Computed values

## NpIr₂ in #166
LDA results
net magnetic moment μ: 0.00 μB/atom

## LaPtGe2Si in I4mm
HSE06 results
formation energy from the elements: -0.88 eV atom⁻¹

## ordered Y₂Sn₀.₅Si₀.₅S in #119
MS-PBEl results
formation energy from the elements: -1.40 eV atom⁻¹

## ordered Hg₀.₄Mg₀.₆S₀.₈Se₀.₂ in #160, +4.5% shear deformation between [112̄0] and [0001]
SCAN+rVV10 results
hole conductivity effective mass (directional harmonic mean): 0.323 m_0

## Sc₃BiSeO₅ in #11
PBEsol results
formation energy from the elements: -2.68 eV atom⁻¹

## Zr₄HfAlN₆ in #12
PBEsol results
lowest Γ-point phonon frequency excluding acoustic modes (imaginary reported as negative): 121.1 cm^-1

## Ti₈AgPdZn₂ in #139, uniaxial strain ε = +1% along [001]
r2SCAN results
V/N: 16.3 A^3/atom

## InGaN2 in Cmmm
mBEEF results
DOS near EF (about ±0.2 eV): 0.508 states/eV per atom

## K2TeBrCl5 in I4mm, -2.4% uniaxial strain along [100]
HSE06 results
V/N: 31.1 A^3/atom

## Mg₂ZnBN₃ in #194
PET-OMat-S (machine-learned potential) results
formation energy from the elements: -0.76 eV atom⁻¹

## C₄H₆N₂Te₂Ge in #59, at p = 4 GPa
OFR2 results
calculated electronic band gap: 2.02 eV

## WTl₂OF₅ in #107
PET-OMat-S (machine-learned potential) results
V/N: 20.7 A^3/atom